When Si7Ge2Sn5 in R3m (under 2 GPa pressure) is calculated with SOGGA11, the volume is 24.7 Å³ per atom.